First-principles data

IrCo2RuSi4 (Pmmm), at 15 GPa by optB88-vdW => DOS within ~0.2 eV of EF 0.429 states/eV per atom
TaMoFe4 (P-3m1) by PBEsol+DMFT => maximum PM-phase persistent d-shell moment 0.797 μB, maximum equal-time d-shell moment 2.006 μB, mass enhancement m*/m 1.893
C26H12Se8 (P-1) by r2SCAN+D3(BJ) => bulk modulus K 12 GPa
C5H10N10O2 (P-1), at 0.5 GPa by r2SCAN+D3(BJ)-ATM (remark: doubtful) => electron effective mass m* 5.83 m0